Zn2Ge2AsP3 (#5), Er-for-Zn substitution by r²SCAN with HSE06 band edges => FWHM at 300 K of the luminescence from hole capture by a centre of charge 0 0.19 eV
ScZr4Se8 (#166), neutral missing Sc atom, Sc-rich by r2SCAN => formation energy E_f 2.68 eV
La3YO6 (#148), Mg-for-Y substitution, site 3a at 0 0 0 by r²SCAN with HSE06 band edges => 0–0 transition energy for electron capture starting from charge state 0 4.32 eV, reorganisation energy λ for electron capture by a centre of charge 0 1.22 eV, average vibrational quantum for electron capture by a centre of charge 0 48 meV, HR factor S, lower limit (e⁻ capture, charge state 0) 25.5, classical NMP barrier (e⁻ capture, initial charge state 0) 1.96 eV, Eem (radiative e⁻ capture, initial charge 0) 3.09 eV
C18H32MnN2O8P2 (P-1), (111) surface, ending in half a plane of H over H by r²SCAN+rVV10 => local moment on the manganese atoms nearest the surface 4.15 μ_B
α-quartz SiO2 (#154), C-Zr pair (C(O)–Zr(Si)) by r2SCAN (remark: C_O–Zr_Si(-1) has rearranged away from the named sites; C_O–Zr_Si(-2) has rearranged away from the named sites) => ε(2−/−) − Ev 4.13 eV
W2C (Pbcn), dilute As solute by r2SCAN (remark: it replaces W; with a chemical potential of 0.0 eV for the replaced atom) => solution energy relative to the elemental solute 3.75 eV
breithauptite (NiSb) (P63/mmc), (0001) surface, ending in Sb over Ni by r2SCAN => vacuum work function 4.76 eV
Ca3InP3 (Pnma), P vacancy, site 4c at 0.25 0.25 0.63, in the growth that favours it most by r²SCAN with HSE06 band edges (remark: further charges may be stable) => formation energy with the Fermi level at midgap 1.08 eV